formula	space group	functional	remark	mixing enthalpy with respect to Pm-3m Na3OCl and Pm-3m Na3OBr [meV per atom]
Na6O2BrCl	Fm-3m	PET-MAD-S 1.6 (machine-learned potential)	doubtful: the cell and its end members may not have kept one structure	1.178